| Compound | Case | Theory | Remark | Energy relative to AbbA BaCbA stacking [meV per unit cell] | Vertical distance between the nearest atomic planes of adjacent layers [Å] | Potential step ΔV (upper minus lower vacuum) [mV] |
|---|---|---|---|---|---|---|
| antiparallel bilayer of Bi2Se3 on InSe with its upper layer shifted 7/12 of the cell's long diagonal from AbbA AcBaC stacking | sites lettered from the bottom, anions in capitals, strained to a common lattice, AbbA BaCbA is at 1/3 | r2SCAN+rVV10 | not checked against measurements | 7.36 | 3.064 | -3.7 |